r²SCAN+rVV10 run on Y4Bi3Te [I4/mmm, #139] finished: volumetric mass density = 7.51 g/cm³, energy relative to the most stable decomposition products = -3 meV per atom, cohesive energy (E_coh) = 4.70 eV atom⁻¹, total DOS at the Fermi energy = 0.25 per eV per atom